Compound  Case  Functional  Remark  Result
non-crystalline In–Ga–Zn oxide with [In]:[Ga]:[Zn] = 5:1:3  O atom (bonded to 1 Ga and 2 Zn; 2.57 Å from the defect) at an O vacancy holding two H (charge 0; as two H on metals; the missing O was bonded to 2 In and 2 Zn; nearest metals In at 2.1 Å, Zn at 2.3 Å, In at 2.4 Å, Zn at 2.6 Å and Zn at 3.7 Å)  HSE06 on r2SCAN geometries  such values missed their lab check; a learned potential made the glass  quadrupole coupling C_Q of ¹⁷O 5.43 MHz
amorphous In-Ga-Zn oxide (In:Ga:Zn = 3:2:1)  O atom (bonded to 3 In and 1 Ga; 2.78 Å from the defect) at an O vacancy holding two H (charge +2; as one H on metal and a hydroxyl; the missing O was bonded to 2 In and 2 Ga; nearest metals Ga at 1.7 Å, In at 2.3 Å, In at 2.4 Å, Ga at 2.6 Å and In at 3.5 Å)  HSE06 on r2SCAN geometries  such values missed their lab check; a learned potential made the glass  quadrupole coupling C_Q of ¹⁷O 1.47 MHz
amorphous indium-gallium oxide (1:2 In:Ga)  O atom (bonded to 2 In and 2 Ga; 3.44 Å from the defect) at interstitial H (charge -1; as a hydroxyl; nearest metals Ga at 2.4 Å, In at 2.7 Å, Ga at 2.8 Å, Ga at 3.1 Å and Ga at 3.2 Å)  LAK on r2SCAN geometries  such values missed their lab check; a learned potential made the glass; metals trap two of the electrons, and in HSE06 such forms are almost never as stable as charge +1; includes a lasting rearrangement of the glass  quadrupole coupling C_Q of ¹⁷O -1.73 MHz
amorphous gallium-zinc oxide (1:5 Ga:Zn)  O atom (bonded to 1 Ga and 3 Zn; 3.01 Å from the defect) at interstitial H (charge -1; as H on metal; nearest metals Zn at 1.6 Å, Zn at 1.7 Å, Zn at 2.7 Å, Zn at 2.9 Å and Zn at 3.0 Å)  HSE06 on r2SCAN geometries  such values missed their lab check; a learned potential made the glass; usually not the lowest form at this charge; includes a lasting rearrangement of the glass  quadrupole coupling C_Q of ¹⁷O -2.78 MHz
amorphous In-Zn oxide (In:Zn = 2:1)  O atom (bonded to 4 In at 2.18 to 2.23 Å), defect-free, quenched sample 3  HSE06 on r2SCAN geometries  such values missed their lab check; a learned potential made the glass  quadrupole coupling C_Q of ¹⁷O -1.81 MHz
non-crystalline In–Ga–Zn oxide with [In]:[Ga]:[Zn] = 2:3:1  O atom (bonded to 2 In and 1 Ga; to 2 In and 2 Ga without the defect; 2.41 Å from the defect) at an O vacancy (charge 0; the missing O was bonded to 1 In and 2 Ga; nearest metals Ga at 1.6 Å, In at 1.7 Å, Ga at 2.2 Å, Zn at 2.9 Å and In at 3.1 Å)  LAK on r2SCAN geometries  such values missed their lab check; a learned potential made the glass; the sign means little, as η is near 1  quadrupole coupling C_Q of ¹⁷O -4.59 MHz
amorphous indium-zinc oxide (5:1 In:Zn)  O atom (bonded to 3 In and 1 Zn at 1.94 to 2.27 Å), pristine, quenched model 7  r2SCAN  such values missed their lab check; a learned potential made the glass  quadrupole coupling C_Q of ¹⁷O -2.95 MHz; field-gradient asymmetry η 0.40
underdense amorphous InGaZnO4 of density 4.75 g/cm³  O atom (bonded to 1 In and 2 Ga; 3.42 Å from the defect) at an O vacancy (charge +2; the missing O was bonded to 1 In, 1 Ga and 2 Zn; nearest metals Zn at 1.9 Å, Ga at 2.2 Å, In at 2.6 Å, Zn at 2.7 Å and Zn at 3.0 Å)  r2SCAN  such values missed their lab check; a learned potential made the glass; includes a lasting rearrangement of the glass  quadrupole coupling C_Q of ¹⁷O 5.93 MHz; field-gradient asymmetry η 0.12
amorphous Ga-Zn oxide (Ga:Zn = 2:1)  O atom (bonded to 2 Ga and 1 Zn; 3.07 Å from the defect) (the lower in coupling of 2 such) at an O vacancy (charge +2; the missing O was bonded to 2 Ga and 1 Zn; nearest metals Ga at 2.3 Å, Zn at 2.3 Å, Ga at 2.4 Å, Ga at 3.1 Å and Ga at 3.4 Å)  HSE06 on r2SCAN geometries  such values missed their lab check; a learned potential made the glass  quadrupole coupling C_Q of ¹⁷O 4.49 MHz
amorphous In-Ga-Zn oxide (In:Ga:Zn = 2:1:3)  O atom (bonded to 2 In and 1 Zn; 3.19 Å from the defect) at interstitial H (charge -1; as H on metal; nearest metals Ga at 1.6 Å, In at 1.9 Å, Zn at 2.7 Å, Zn at 3.0 Å and Ga at 3.2 Å)  r2SCAN  such values missed their lab check; a learned potential made the glass; usually not the lowest form at this charge  quadrupole coupling C_Q of ¹⁷O 5.74 MHz; field-gradient asymmetry η 0.62
amorphous In-Ga-Zn oxide (In:Ga:Zn = 1:4:1)  O atom (bonded to 1 In, 2 Ga and 1 Zn; 3.38 Å from the defect) at interstitial H (charge +1; as a hydroxyl; nearest metals Zn at 2.4 Å, Ga at 2.5 Å, Ga at 2.5 Å, In at 2.7 Å and In at 2.8 Å)  HSE06 on r2SCAN geometries  such values missed their lab check; a learned potential made the glass  quadrupole coupling C_Q of ¹⁷O 3.51 MHz
non-crystalline In–Ga–Zn oxide with [In]:[Ga]:[Zn] = 3:1:1  O atom (bonded to 3 In and 1 Zn; 2.99 Å from the defect) at an O vacancy with one H 2.7 Å away (charge -1; as H on metal; the missing O was bonded to 2 In and 1 Ga; the metals nearest to the vacant site are In at 1.5 Å, Ga at 1.7 Å, In at 2.9 Å, Zn at 3.2 Å and In at 3.3 Å)  LAK on r2SCAN geometries  such values missed their lab check; a learned potential made the glass; metals trap two of the electrons, and in HSE06 such forms are almost never as stable as charge +1; includes a lasting rearrangement of the glass  quadrupole coupling C_Q of ¹⁷O -3.43 MHz